DFT results

Formula; Space group; Method; Result
tetragonal Co9SmSi4; I4/mcm; DFT (r2SCAN); "V_zz(Si) -1.98 ×10²¹ V/m²; silicon electric field gradient (EFG) asymmetry parameter 0.62"
tau-AlNi20B14; -; DFT (r2SCAN); V_zz(Al) 0.00 ×10²¹ V/m²
TiNbCAs; P-6m2; DFT (r2SCAN); "V_zz(Ti) 0.24 ×10²¹ V/m²; titanium electric field gradient (EFG) asymmetry parameter 0.00; magnitude of e²qQ/h at the Ti site 1.40 MHz; maximum titanium nuclear quadrupole resonance (NQR) frequency 0.301 MHz; V_zz(Nb) 0.06 ×10²¹ V/m²; niobium electric field gradient (EFG) asymmetry parameter 0.00"
tetragonal Pt2Rh5Mn; I4/mmm; DFT (r2SCAN); "V_zz(Mn) 0.77 ×10²¹ V/m²; manganese electric field gradient (EFG) asymmetry parameter 0.84; magnitude of e²qQ/h at the Mn site 6.11 MHz; maximum manganese nuclear quadrupole resonance (NQR) frequency 1.66 MHz"